PbCoGeO₄ (P2₁) was studied in r2SCAN+U, where its calculated least direct gap equals 3.07 eV.
lanthanum disilicide (P4₂/mmc) was studied in anisotropic Eliashberg theory in r2SCAN, where its superconducting temperature by anisotropic Eliashberg theory in r2SCAN, with any correction for spin-orbit coupling equals 3.9 K.